r2SCAN+rVV10 predicts that monoclinic Ni2Ta6C3S6 [C2/m] has a D_calc of 9.64 g/cm3, a cohesive energy of 6.91 eV/atom and an electronic density of states at the Fermi level N(EF) of 0.24 per eV per atom.

r²SCAN gives LaLu2BiO6 [Pmc21] a D_calc of 9.06 g/cm3 and a cohesive energy of 6.36 eV/atom.

r²SCAN predicts that TaAuAl [P4122] has a D_calc of 13.79 g/cm3, a cohesive energy of 5.28 eV/atom and an electronic density of states at the Fermi level N(EF) of 0.45 per eV per atom.

r2SCAN+rVV10 predicts that rock-salt SnSe [Fm-3m] has a D_calc of 6.13 g/cm3, an E_compound − E_competing phases of 40 meV atom⁻¹, a cohesive energy of 3.52 eV/atom and an electronic density of states at the Fermi level N(EF) of 0.01 per eV per atom. As measured, SnSe (Pnma) has a cohesive energy of 619 kJ/mol, or 3.21 eV per atom (heats of formation). As measured, SnSe (orthorhombic, Pnma) has a density of 6.174 g/cm³.

r²SCAN gives Sr2MnReO6 [P21/c] a D_calc of 6.77 g/cm3, an E_compound − E_competing phases of 1 meV atom⁻¹, a cohesive energy of 5.64 eV/atom and an electronic density of states at the Fermi level N(EF) of 0.20 per eV per atom.

r²SCAN predicts that orthorhombic V2WSi [Ama2] has a D_calc of 9.69 g/cm3, an E_compound − E_competing phases of -3 meV atom⁻¹, a cohesive energy of 5.94 eV/atom and an electronic density of states at the Fermi level N(EF) of 0.42 per eV per atom.

PBE gives tetragonal BaMoO2F [P4/mmm] a D_calc of 6.51 g/cm3, an E_compound − E_competing phases of 472 meV atom⁻¹, a cohesive energy of 5.37 eV/atom and an electronic density of states at the Fermi level N(EF) of 0.13 per eV per atom.

r²SCAN gives tetragonal Na4OsO5 [I4/m] a D_calc of 5.06 g/cm3, an E_compound − E_competing phases of 80 meV atom⁻¹ and a cohesive energy of 4.19 eV/atom.